Calculated properties

InFe3Mg2 (No. 166) | MS-PBEl | net magnetic moment 1.23 μB/atom
TmAgSe2 (No. 166) | GGA-PBEsol | net magnetic moment 0.44 μB/atom
GaRuMn2 (No. 123), P = 4 GPa | SCAN | net magnetic moment 0.00 μB/atom; vs expt.: GaRuMn2 (C1b, F-43m): saturation moment per atom 0.1 μB (cubic film)
copper aluminate spinel, -0.5% uniaxial strain parallel to [111] | r²SCAN | net magnetic moment 0.14 μB/atom
CaCrF6 (Fm-3m) | OFR2 | net magnetic moment 0.25 μB/atom
VBa2O4 (No. 139) | GGA-PBEsol | net magnetic moment 0.11 μB/atom
Cu2Cr3SbSe8 (R-3m), spins 120° order | AM05 | net magnetic moment 0.00 μB/atom
Ti3GeO (No. 221) | MS-B86bl (remark: doubtful) | net magnetic moment 0.57 μB/atom